Computed values

According to r2SCAN, Li₂RhCd (F4̄3m, no. 216) has a net magnetization of 0.00 Bohr magnetons per atom.

At the r²SCAN+rVV10 level, Ba₃Ni₄C₁₆ (Fmmm, no. 69) (remark: the magnetic order is undecided) shows a net magnetization of 0.08 Bohr magnetons per atom.